monoclinic CaLa2CSn in P2/m, Ga_Sn, 1 in 6 | hybrid DFT (HSE06) | density of states within about 0.4 eV of the Fermi energy: 0.360 states/eV per atom
Hf2AuN in P63/mmc | HSEsol | density of states within about 0.4 eV of the Fermi energy: 0.340 states/eV per atom
tetragonal MnNi5Sb in P4/mmm | DFT (PBEsol) | density of states within about 0.4 eV of the Fermi energy: 0.924 states/eV per atom | spin polarization near the Fermi level: 26.45 % | largest local magnetic moment (spin contribution): 3.140 μ_B
trigonal Cu6Ru6Nb3Ir in P3m1 | OFR2 | density of states within about 0.4 eV of the Fermi energy: 0.682 states/eV per atom
Hf4SnC2As in P-6m2, neutral Hf vacancy (site 1 of 2), 32-atom cell | DFT (PBEsol) | density of states within about 0.4 eV of the Fermi energy: 0.393 states/eV per atom
trigonal Hf2TaNb3N6 in P3m1, Zr_Hf (site 1 of 2), 1 in 8 | DFT (PBEsol) | density of states within about 0.4 eV of the Fermi energy: 0.278 states/eV per atom
cubic PdSbF6 in Fm-3m | MS-B86bl | density of states within about 0.4 eV of the Fermi energy: 0.458 states/eV per atom
Zr3TiN4 in P-1, neutral Zr vacancy (site 2 of 2), 32-atom cell | BEEF-vdW | density of states within about 0.4 eV of the Fermi energy: 0.324 states/eV per atom
Ca2PtPdSn4 in Amm2 | DFT (r2SCAN) | density of states within about 0.4 eV of the Fermi energy: 0.316 states/eV per atom
rhombohedral BaMg2Au4Zn in R-3m, Al_Mg, 25% Al | DFT (PBEsol) | density of states within about 0.4 eV of the Fermi energy: 0.386 states/eV per atom
InSb-IV in Cmcm, Mg substituting for In (site 1 of 2), 1 in 12 | DFT (PBEsol) (remark: doubtful) | density of states within about 0.4 eV of the Fermi energy: 0.356 states/eV per atom
orthorhombic Ta4Mo3Ir in Pmmm | vdW-DF3-opt1 | density of states within about 0.4 eV of the Fermi energy: 0.560 states/eV per atom
rhombohedral Mg2Hf2Pt3 in R-3m, Zr_Hf, 1 in 8 | optB88-vdW | density of states within about 0.4 eV of the Fermi energy: 0.460 states/eV per atom
tetragonal Nb2Pd9In in P4/mmm | DFT (r2SCAN) | density of states within about 0.4 eV of the Fermi energy: 0.745 states/eV per atom
rhombohedral Sr2CuSi in R3m, V_Sr[0] (site 2 of 2), 28-atom cell | DFT (r2SCAN) | density of states within about 0.4 eV of the Fermi energy: 0.606 states/eV per atom
monoclinic Ba8AuIn2 in C2/m | r2SCAN+D4+SOC | density of states within about 0.4 eV of the Fermi energy: 0.914 states/eV per atom
Zr5Ti3N8 in P2/m, neutral Zr-on-Ti antisite (site 2 of 3), 32-atom cell | DFT (r2SCAN) | density of states within about 0.4 eV of the Fermi energy: 0.362 states/eV per atom
D019 Ti3In, Na_Ti, 1 in 18 | DFT (r2SCAN) | density of states within about 0.4 eV of the Fermi energy: 1.158 states/eV per atom
Sc3Zn7Ga2 in C2/m, Ge substituting for Ga, 1 in 6 | vdW-DF2 | density of states within about 0.4 eV of the Fermi energy: 0.642 states/eV per atom
hexagonal TiMoAlC in P63mc, V_Mo[0], 32-atom cell | LAK | density of states within about 0.4 eV of the Fermi energy: 0.416 states/eV per atom
tetragonal Hf2ZrIr9 in P4/mmm, Na_Hf, 1 in 4 | WC | density of states within about 0.4 eV of the Fermi energy: 0.852 states/eV per atom
orthorhombic Zr4GaC2 in Cmcm | rev-vdW-DF2 | density of states within about 0.4 eV of the Fermi energy: 0.518 states/eV per atom
monoclinic ordered HfS0.5Te1.5 in Pm, P_Te (site 2 of 3), 1 in 12 | HSE03 | density of states within about 0.4 eV of the Fermi energy: 0.178 states/eV per atom
monoclinic Hf4AlGe7 in C2, Ge_Al[0], 48-atom cell | MS-PBEl | density of states within about 0.4 eV of the Fermi energy: 0.229 states/eV per atom